Relaxed structures from a DFT study of one impact of a neutral 50 eV Ar atom on GaN(0001), with three Cl for every four top Ga atoms; incident along the normal, aimed at a point 0.1 Å from the highest atom, on a line that passes 0.13 Å from Cl 2.1 Å above the top and 0.40 Å from Ga at the top

They can include metastable forms, forms that only their symmetry keeps from distorting, and reference structures, such as a clean host or a free molecule. Many lattices were held, and may come from another functional. Learned potentials proposed many of the starting structures, and made any amorphous part.

A slab after an impact (8 Cl, 72 Ga, 9 H and 72 N atoms), relaxed in r2SCAN with the first 33 atoms held:
161
Lattice="-5.5028 9.5311 0 -11.0056 0 0 0 0 30.7" pbc="T T F"
H -9.177 0.01 2
H -11.912 1.589 2
H -9.177 3.168 2
H -3.674 3.187 2
H -6.409 4.766 2
H -3.674 6.345 2
H -9.177 6.364 2
H -11.912 7.943 2
H -9.177 9.522 2
N -3.667 0.003 3.02
N -6.42 1.589 2.954
N -0.921 1.589 3.02
N -9.17 3.18 3.02
N -3.667 3.174 3.02
N -11.923 4.766 2.954
N -6.423 4.766 3.02
N -14.672 6.357 3.02
N -9.17 6.351 3.02
N -11.926 7.943 3.02
N -6.42 7.943 2.954
N -14.672 9.528 3.02
Ga -7.298 0.068 3.603
Ga -10.088 1.589 3.639
Ga -4.665 1.589 3.603
Ga -7.298 3.109 3.603
Ga -12.8 3.245 3.603
Ga -10.167 4.766 3.603
Ga -4.586 4.766 3.639
Ga -12.8 6.286 3.603
Ga -7.298 6.422 3.603
Ga -10.088 7.943 3.639
Ga -4.665 7.943 3.603
Ga -7.298 9.463 3.603
N -1.838 0.008 5.568
N -10.089 1.588 5.567
N -4.578 1.589 5.57
N -7.343 3.184 5.567
N -1.838 3.17 5.568
N -10.081 4.765 5.568
N -4.585 4.766 5.567
N -7.342 6.347 5.569
N -12.844 6.361 5.568
N -15.583 7.943 5.568
N -10.089 7.942 5.568
N -12.845 9.524 5.567
Ga -3.664 0.007 6.225
Ga -6.421 1.588 6.197
Ga -0.925 1.59 6.227
Ga -9.169 3.184 6.228
Ga -3.663 3.17 6.226
Ga -11.923 4.766 6.202
Ga -6.428 4.765 6.223
Ga -9.169 6.345 6.226
Ga -14.67 6.362 6.228
Ga -11.933 7.942 6.226
Ga -6.419 7.943 6.197
Ga -14.671 9.524 6.228
N -9.174 0.003 8.184
N -11.92 1.591 8.183
N -6.423 1.588 8.17
N -9.175 3.176 8.183
N -3.666 3.18 8.184
N -11.924 4.767 8.172
N -6.418 4.764 8.181
N -14.673 6.355 8.183
N -9.175 6.353 8.184
N -11.925 7.942 8.183
N -6.418 7.945 8.171
N -9.171 9.529 8.183
Ga -7.34 0.001 8.827
Ga -1.83 0.002 8.821
Ga -10.089 1.589 8.835
Ga -4.59 1.589 8.816
Ga -12.835 3.181 8.829
Ga -7.34 3.174 8.822
Ga -10.094 4.763 8.829
Ga -4.584 4.768 8.825
Ga -12.839 6.351 8.83
Ga -7.336 6.357 8.815
Ga -10.093 7.942 8.824
Ga -4.586 7.944 8.828
N -1.825 0.01 10.784
N -10.086 1.589 10.804
N -4.588 1.589 10.775
N -12.829 3.18 10.796
N -7.348 3.173 10.785
N -10.097 4.756 10.798
N -4.58 4.772 10.787
N -12.841 6.348 10.799
N -7.337 6.355 10.773
N -15.582 7.947 10.796
N -10.1 7.94 10.785
N -12.849 9.526 10.792
Ga -6.425 1.585 11.407
Ga -3.662 3.177 11.404
Ga -6.42 4.761 11.398
Ga -9.174 6.348 11.402
Ga -14.67 6.359 11.449
Ga -11.936 7.939 11.439
Ga -6.416 7.944 11.404
Ga -9.168 9.528 11.394
Ga -9.174 0.007 11.463
Ga -11.915 1.596 11.455
Ga -9.177 3.174 11.459
Ga -11.926 4.768 11.467
N -9.178 0.018 13.439
N -11.907 1.605 13.428
N -6.42 1.58 13.375
N -9.175 3.178 13.436
N -3.653 3.168 13.37
N -11.932 4.777 13.445
N -6.416 4.751 13.356
N -9.174 6.338 13.368
N -14.671 6.36 13.421
N -11.944 7.94 13.408
N -6.41 7.94 13.371
N -9.154 9.514 13.352
Ga -1.817 0.001 13.997
Ga -4.574 1.571 13.951
Ga -7.326 3.171 14.019
Ga -4.584 4.749 13.988
Ga -7.332 6.342 13.96
Ga -10.093 7.933 13.965
Ga -15.594 7.952 14.046
Ga -7.338 0.007 14.056
Ga -10.087 1.602 14.121
Ga -1.838 3.182 14.074
Ga -10.094 4.771 14.061
Ga -12.848 6.364 14.107
N -4.533 1.493 15.92
N -4.581 4.712 15.949
N -7.318 6.302 15.934
N -10.105 7.907 15.928
N -7.339 0.037 16.038
N -7.297 3.155 15.986
N -4.614 7.979 16.023
N -7.298 9.525 15.964
N -10.083 1.646 16.126
N -1.86 3.187 16.068
N -10.112 4.8 16.054
N -12.891 6.392 16.112
Ga -9.126 9.439 16.506
Ga -6.338 1.594 16.588
Ga -3.716 3.109 16.591
Ga -6.401 4.752 16.597
Ga -3.761 6.346 16.615
Ga -9.135 6.38 16.581
Ga -6.463 7.902 16.582
Ga -9.171 0.019 16.721
Ga -0.932 1.591 16.717
Ga -9.123 3.247 16.682
Ga -11.953 4.785 16.744
Ga -11.915 7.979 16.676
Cl -8.193 7.768 18.412
Cl -5.149 2.682 18.495
Cl -5.057 6.159 18.536
Cl -8.394 4.143 18.632
Cl -11.45 8.537 18.748
Cl -1.503 1.457 18.819
Cl -9.224 0.046 18.889
Cl -12.064 4.931 18.906
